Calculated properties

Q: What does DFT-PBEsol give for the band of the Hf-N stretch of NH2 bonded to two Hf (one mode per cell) at the reacting site after the step N-H* + MoO2Cl2 → N-MoO2Cl* + HCl on aminated monoclinic HfO2(001) bearing 3.8 μ-NH2 and 3.8 μ-OH per nm² (cell covering 1.1 square nanometres) (remark: such values missed their lab check in r2SCAN+rVV10; the product may have lower forms; less sure, as it couples to atoms that were held)?
A: The harmonic normal-mode frequency is 487 cm⁻¹.

Task: estimate the rev-vdW-DF2 result for the band of the bend of OH bonded to La and Si (the highest in wavenumber of 3 such; one mode per cell) at the reacting site before the step La-O-H* + Hf(NMe2)4 → La-O-Hf(NMe2)3* + HNMe2 (earlier: LaCp3 binds at O-H and loses Cp as CpH, then H2O replaces the grafted group's Cp with OH, releasing CpH (twice)) on hydroxylated (101) face of α-cristobalite SiO2 with 4.9 OH nm⁻² present as single silanols (cell covering 1.6 square nanometres) (remark: such values missed their lab check in r2SCAN+rVV10; other bonds also changed, which the equation doesn't show).
Answer: harmonic normal-mode frequency 1113 cm⁻¹

Task: estimate the DFT-PBEsol result for the band of the bend of SiH bonded to three Si (2 modes per cell) at the reacting site after the step GeH4(g) → GeH3* + H* (at two bonded surface atoms (bare Si and bare Si)) on otherwise hydrogen-terminated Si(110) surface (cell covering 1.3 square nanometres) (remark: not checked against measurements; the product may have lower forms).
Answer: IIR per cell (E ⊥ surface) 1.1 km/mol

Q: What does ωB97M-V//r2SCAN+rVV10 give for the reaction SnH3* + F* + H2(g) → SnH4* + HF(g) at a top Sn atom (originally bonded to 6 F) on SnF4(001) (simulation cell with a 1.65 nm² cross-section parallel to the surface) (remark: not checked against measurements; a state may be metastable)?
A: The energy change on ligand uptake is 1.24 eV.

Q: What does BEEF-vdW on rescaled rev-vdW-DF2 geometries give for inward diffusion of P at the stepped Ru(10-15) surface (1.0 P atoms/nm², from its most stable site on the surface to that 2.15 to 4.3 Å deep) (remark: not checked against measurements; a lower route may have been missed)?
A: The Ea (overall, without ZPE) is 5.80 eV.

Q: What does HSE06//r2SCAN+rVV10 give for the removal of one surface atom as ZnF2(g) on rearranged surface-fluorinated wz-ZnO(10-10) slab bearing F, with a further 2 F substituted for each of 3.0 O atoms per nm² (simulation cell with a 1.34 nm² cross-section parallel to the surface) (remark: not checked against measurements; a rebuilt layer, which a real surface needn't reach; an upper bound)?
A: The lowest removal energy found among the sites, with any ligands supplied by the surface is 3.04 eV.

Task: estimate the harmonic transition-state theory on r2SCAN+rVV10//rev-vdW-DF2 result for the reaction chd* → cyclo[CH2CHCHCHCHCH]* + H* on Ir(111) precovered with 1.9 (MeCp) per nm² (1.61 nm² cell, chd: 1,3-cyclohexadiene) (remark: the same calculation in rev-vdW-DF2 missed its lab check on clean surfaces' barriers; may be too fast, as any rise to the separated fragments isn't counted).
Answer: base-10 logarithm of the forward reaction rate constant in s⁻¹ at 200 °C 7.5, base-10 logarithm of the forward reaction rate constant in s⁻¹ at 300 °C 8.5 and base-10 logarithm of the forward reaction rate constant in s⁻¹ at 400 °C 9.2

Task: estimate the r2SCAN+rVV10 result for a free-standing (111) film of 6 cation layers cut from polar orthorhombic (Pca21) HfO2 (polar axis c, 1×2 cell, with 2 × (OH⁻ added on the positive face and H⁺ added on the negative face), doped with 2 Al for Hf and 1 O vacancy per 90 Å² cell, dopants in the outermost cation layer at the polarization's negative face) (remark: not checked against measurements; includes a lasting rearrangement of the host).
Answer: average bond-vector distortion on doping, cation layer 1 counted from the P⁺ face 0.00 Å, average bond-vector distortion on doping, cation layer 2 counted from the P⁺ face 0.00 Å, average bond-vector distortion on doping, cation layer 3 counted from the P⁺ face 0.00 Å, average bond-vector distortion on doping, cation layer 4 counted from the P⁺ face 0.01 Å, average bond-vector distortion on doping, cation layer 5 counted from the P⁺ face 0.06 Å and average bond-vector distortion on doping, cation layer 6 counted from the P⁺ face 0.38 Å

Q: What does ωB97M-V//r2SCAN+rVV10 give for PH3 on zinc-blende ZnS(110) covered by one H2S per top-layer Zn, one third dissociated to SH + H (associative (non-dissociative) adsorption at 0.82 nm⁻²) (remark: not checked against measurements)?
A: The E_slab+ads − E_slab − E_ads,free is -0.35 eV.

Task: estimate the r2SCAN+rVV10 result for the etch step (*N)2Si(OH)2 + H2O(g) + H2O(g) → (*N)Si(OH)3 + *NH + H2O(g) (H2O breaking the Si-N back bond, with a second H2O as the proton's relay; once the site has reacted with 1 H2O) on (10-10)-oriented β-Si3N4 covered by NH2 and NH species at respective areal densities of 4.5 and 4.5 per nm² (computational cell spanning 1.32 nm² in the surface plane).
Answer: pre-reaction highest occupied energy level of the slab with respect to vacuum -5.21 eV, slab LUMO energy vs. vacuum before the reaction step -0.91 eV and out-of-plane dipole change per cell at the transition state (relative to the surface before reaction, positive outwards) 0.04 e Å

Task: estimate the HSE06 on r2SCAN geometries result for an O atom (bonded to 3 Ga; 2.87 Å from the defect) at an O vacancy holding one H (charge -1; as H on metal; the missing O was bonded to 1 In and 2 Ga; nearest metals Ga at 1.9 Å, In at 2.0 Å, Ga at 2.5 Å, Zn at 2.7 Å and In at 3.1 Å) in amorphous In-Ga-Zn-O (In:Ga:Zn = 1:2:1) (remark: such values missed their lab check; a learned potential made the glass; metals trap two of the electrons, and in HSE06 such forms are almost never as stable as charge +1; includes a lasting rearrangement of the glass).
Answer: ¹⁷O quadrupole coupling C_Q (eQV_zz/h) 5.21 MHz

Task: estimate the rev-vdW-DF2//r2SCAN+rVV10 result for the ligand transfer F* + TiCl4 → Cl* + TiFCl3, which hands Cl to a top Al atom (originally bonded to 3 O and 3 F; already with 2 Cl in place of as many F) on fluorinated α-Al2O3(0001), with 15.3 F per nm² (1.37 nm² cell) (remark: r2SCAN+rVV10 missed its lab check on barriers; a higher saddle may lie on the way; a lower path may exist; a surface atom is also pulled from its site; the saddle may be that of another motion).
Answer: activation energy from the adsorbed state 1.74 eV, transition-state energy vs. reactants at infinite separation 1.43 eV and reverse barrier height referenced to the adsorbed products 0.80 eV

Task: estimate the ωB97M-V//r2SCAN+rVV10 result for the reaction Ge-H* + ZrCl4 → Ge-ZrCl3* + HCl (ligand exchange on a hydrogen-ended surface) on Ge(100)-(2×1)-H with singly H-terminated dimer atoms (cell cross-section 1.28 nm² parallel to the surface) (remark: not checked against measurements).
Answer: activation energy from the adsorbed state 1.64 eV, saddle-point energy relative to the separated reactants 0.95 eV, Eb,rev referenced to the adsorbed products 0.28 eV and overall kinetic barrier for reaction and desorption (largest cumulative climb between any state and a later one) 1.77 eV

Task: estimate the LC-ωPBE-D3(BJ)/SMD//B3LYP-D4 result for Si–As bond rupture of SiH2(OH)–AsH2, a Si:As cluster model, by water-solvated NH2O⁻ (with 3 extra explicit water molecules and 1 M etchant, via an associative route) (remark: this method missed its lab check).
Answer: Gibbs free energy of association of the separated reactants into the reactant complex at 25 °C -15.8 kJ mol⁻¹, G(TS1) − G(separated reactants) for Si–O formation at 25 °C 18.1 kJ mol⁻¹, Gibbs energy change from the separated reactants to the first intermediate (adduct) at 25 °C -9.4 kJ mol⁻¹, G(INT2) − G(separated reactants) at 25 °C (bond broken, new group on the center) -20.0 kJ mol⁻¹, G_rel of the 3rd TS (H transfer, T = 25 °C, zero at separated reactants) -10.4 kJ mol⁻¹ and relative free energy of the product complex (PC) at 25 °C, with the sum of the isolated reactants set to zero -67.3 kJ mol⁻¹

Task: estimate the HSE06//r2SCAN+rVV10 result for the removal of one surface atom as SiCl4(g) on 4H-SiC(0001):H (one H per top Si atom) following adsorption of 6.1 HCl per square nanometre (simulation cell with a 0.98 nm² cross-section parallel to the surface) (remark: not checked against measurements; a rebuilt layer, which a real surface needn't reach; an upper bound; on the hexagonally stacked one of this polytype's two terraces).
Answer: lowest removal energy found among the sites, with any ligands supplied by the surface 0.83 eV

Q: What does PBEsol ΔSCF on r2SCAN+rVV10 geometries give for a surface Cu atom (bonded to 8 Cu, and to Ge of the adsorbate; level with the adsorbate-free surface's top heavy atom) beside reacted GeH4 (split into GeH3 (on Cu) and H (on Cu)) on clean Cu(100) surface (θ = 0.99 nm⁻²) (remark: its lab check passed, but had no case like this; other products may be lower)?
A: The Cu 2p3/2 core-level binding energy relative to EF (calibrated against one experimental peak) is 932.72 eV and the copper 2p3/2 core-electron binding energy shift (ΔCEBE) from the same level in the substrate is -0.09 eV.

Q: What does r2SCAN ΔSCF give for an O atom (of a hydroxyl; neighbours Zn at 2.05 Å (which has 5 O), In at 2.20 Å (6 O); H at 0.969 Å; 0.97 Å from the defect) at interstitial H (charge +1; as a hydroxyl; nearest metals Zn at 2.4 Å, In at 2.6 Å, In at 2.8 Å, In at 2.8 Å and In at 3.4 Å) in amorphous In-Zn-O with In:Zn = 2:1 (remark: a learned potential made the glass; includes a lasting rearrangement of the glass; without the cell's charged background, about 0.2 eV higher per unit of positive charge)?
A: The O 1s BE shift vs. mean O BE of the defect-free film is 1.40 eV.

Task: estimate the r2SCAN+rVV10//rev-vdW-DF2 result for the dissociation of adsorbed SiH2Cl2 into adsorbed SiHCl2 and H on the I-covered, Si-terminated TaSi2(10-12) surface (6.5 I nm⁻²) (1.53 nm² of surface per periodic cell) (remark: not checked against measurements; the surface itself rearranges; an adsorbed state may be short-lived; it may split as it lands; the layer rearranges into a higher form than its reference, and a lower one may exist; the search may have missed a lower arrangement of the layer).
Answer: reaction energy at infinite separation of the adsorbed species 0.75 eV

Q: What does DFT (r2SCAN) give for B trapped at a vacancy in Nb in Im-3m (B next to 11 Nb)?
A: The ħω_min of the three B normal modes (frozen host) is 17 meV, the B LVM energy (middle of 3 modes, fixed host) is 17 meV and the highest vibrational mode energy ħω of B (host atoms fixed) is 27 meV.

Task: estimate the PBE0-D3(BJ)/SMD//B3LYP-D4 with no outer waters result for the aqueous equilibrium [Sn(H2PO4)(OH)3(H2O)2] + H3PO4 ⇌ [Sn(H2PO4)2(OH)2(H2O)2] + H2O (ligand, in any protonation state: phosphate) (remark: not checked against measurements, and ωB97M-V/SMD's mean absolute error on binding constants is 9.3 log units).
Answer: log K at 25 °C 9.5

Task: estimate the optB88-vdW//rev-vdW-DF2 result for the reaction H2O2* → 2 OH* on Rh(111) precovered with 2.5 Me-amd per nm² (1.57 nm² cell, Me-amd: N,N'-dimethylacetamidinate) (remark: not checked against measurements).
Answer: reaction energy at infinite separation of the adsorbed species -2.72 eV

Task: estimate the DFT-PBEsol result for a Fe interstitial defect in AlSb (charge-neutral, N↑ − N↓ = 2).
Answer: d(Fe–Al) for the 4 closest Al atoms 2.64 Å, Fe–Al stretching force constant for the 4 nearest Al neighbors 1.1 eV/Å², d(Fe–Sb) for the 6 closest Sb atoms 3.08 Å and Fe–Sb stretching force constant for the 6 nearest Sb neighbors 0.3 eV/Å²

Task: estimate the r2SCAN on r2SCAN+rVV10 geometries result for a surface Zr atom (bonded to 5 O, and to Cl of the adsorbate; 0.8 Å below the adsorbate-free surface's top heavy atom) beside the adsorbed product of the step TiCl3* → TiCl2* + Cl* (earlier: TiCl4 dissociates at its bond to Cl) on ZrO2(-111) (monoclinic, clean surface) (θ = 0.75 nm⁻²) (remark: the product may have lower forms).
Answer: ground-state Bader charge of Zr 2.60 e and Bader charge of Zr with the core hole (hole charge included) 2.65 e

Q: What does RPBE//rev-vdW-DF2 give for N(CH3)2* + SiBr3* formation from SiBr3N(CH3)2* on the (210) plane of HfSi with a terminating Si layer (unit cell edges b < c < a) (remark: the path may rise further; a lower path, on which other bonds change too, may exist; only an estimate, as no saddle converged; the reactant is unbound in this method, so this means little)?
A: The activation energy from the adsorbed reactant is 0.82 eV.

Task: estimate the PBEsol ΔSCF on r2SCAN+rVV10 geometries result for an F atom (in ClF; bonded to Cl) of reacted ClF3 (split into ClF2 (on In and O) and F (on In)) on bare bixbyite In2O3(111) (coverage 0.56 per nm²) (remark: not checked against measurements; other products may be lower; less sure, as electrons probably drifted into a level that the hole pulls down).
Answer: F 1s core-level shift vs. the mean of the 3 F atoms bonded to Cl in gas-phase ClF3 -2.68 eV

Task: estimate the DD-r2SCAN result for the Ga vacancy next to a F-on-O substitution in monoclinic Ga2O3 (Ga site with 4 O neighbours at a mean 1.84 Å and O site with 3 Ga neighbours at a mean 1.91 Å, magnetic moment 3 μ_B at q = +1 and 2 μ_B at q = 0, metastable configuration at q = 0) (remark: the spin is unsure; from an extrapolated curve; such barriers missed their lab check, and real ones can be far lower).
Answer: height of the crossing point above the initial-state minimum in the configuration coordinate diagram, electron capture at q = +1 0.80 eV

Q: What does r2SCAN-D4//ωB97X-D3(BJ) give for the reactant complex of the gas-phase ligand exchange Sc(N(CH3)2)3 + SiH2Cl2 → Sc(N(CH3)2)2Cl + SiH2ClN(CH3)2 (multiplicity = 1) (remark: not checked against measurements)?
A: The ΔH_298 with respect to the isolated reactants is -75.7 kJ mol⁻¹.

Task: estimate the RPBE on rescaled r2SCAN geometries result for chlorine trapped by the nickel vacancy in Ni2Si in Pnma (most stable inequivalent Ni site, 8 Ni neighbours around Cl, a single Si moved off its own site onto an Ni site, including the vacancy formation energy, Cl supplied by HCl with H2 as by-product, Ni removed to elemental Ni) (remark: not checked against measurements).
Answer: dissolution energy neglecting zero-point vibrations 5.91 eV and energy of dissolution (r2SCAN ZPVE included) 5.90 eV

Task: estimate the DD-PBE0 on HSE06 geometries result for a Ta-on-Hf substitution next to a Ga-on-Hf substitution in ordered Hf0.5Zr0.5O2 in Pc (polar orthorhombic phase, Hf and Zr in alternate (001) planes, charge -1, spin 1/2, about C1 symmetry, nucleus: O with 1 Ta at 2.11 Å, 2 Zr at 2.13 to 2.26 Å and 1 Hf at 2.27 Å, 2.11 Å from the atom with the most spin).
Answer: a_iso(¹⁷O) 1.32 MHz, A_dip(¹⁷O) (A∥ = A_iso + 2A_dip) -3.44 MHz, CQ(¹⁷O) 0.88 MHz and N↑ − N↓ in the atom's Voronoi cell 0.041 electrons

Q: What does DFT (r2SCAN) give for an In atom (bonded to 6 O; 3.25 Å from the defect) at an O vacancy with one H 2.8 Å away (charge -1; as H on metal; the missing O was bonded to 3 In; the metals nearest to the vacant site are In at 1.6 Å, In at 1.8 Å, In at 2.3 Å, In at 3.2 Å and Ga at 3.6 Å) in amorphous In-Ga-Zn-O (In:Ga:Zn = 3:1:1) (remark: such values missed their lab check, which had only other elements; a learned potential made the glass; it may ionize in a larger cell; metals trap two of the electrons, and in HSE06 such forms are almost never as stable as charge +1)?
A: The nuclear quadrupole interaction constant C_Q(¹¹⁵In) is 185 MHz and the asymmetry ηQ of the quadrupole coupling tensor is 0.56.

Task: estimate the ωB97M-V/SMD//B3LYP-D4 result for the aqueous reaction H2O + Ga(OH)2(NHGaF(OH)(H2O))(H2O) → Ga(OH)2(NH2)(H2O) + GaF(OH)2(H2O) (undissociated molecules at 1 mol/L in pure water, no explicit solvent) (remark: checked against only a few measurements).
Answer: ΔrG(25 °C) -4.9 kJ mol⁻¹ and electronic energy change of the reaction 19.8 kJ mol⁻¹

Task: estimate the r2SCAN-D4/SMD//B3LYP-D4 result for the aqueous cleavage of the In-O bond of InF2(H2O)-OIn(OH)2(H2O) (a cluster model of In2O3) by H3PO4 (3 further explicit waters, etchant at 1 mol/L, a path on which the metal first binds the new group) (remark: this method missed its lab check; the metal has fewer neighbors than in many solids, so may react far more easily than its film; the metal may hold too few waters; ωB97M-V's barriers on metals are below measured ones; forms with a further bridge, which can be much lower, were left out).
Answer: Δ‡G at 25 °C (greatest increase from the reactants or any preceding local minimum, counting those off the path) 24.3 kJ mol⁻¹ and common logarithm of the transition-state theory (TST) rate per bond per second in 1 molar etchant at 25 °C 8.5